- ordered BeSe$_{0.5}$S$_{0.5}$ (I$\bar{4}$2d), at 600 K: DFT-r2SCAN lattice contribution to the thermal conductivity parallel to a 23 W m⁻¹ K⁻¹, κ$_{ph}$ ∥ b 23 W m⁻¹ K⁻¹, κ$_{L}$,c 27 W m⁻¹ K⁻¹
- MgBe2P2 (P-3m1), at 600 K: DFT-r2SCAN lattice heat conductivity 6.0 W m⁻¹ K⁻¹, lattice thermal conductivity κ$_{l}$ in the absence of isotopic disorder 6.1 W m⁻¹ K⁻¹, κ$_{ph}$ with boundary scattering for 100 nm grains 5.1 W m⁻¹ K⁻¹, phononic thermal diffusivity 2.2 mm²/s, ρc_v 2.73 MJ/(m³ K), heat-capacity-weighted phonon–phonon linewidth in per cent of frequency 2.8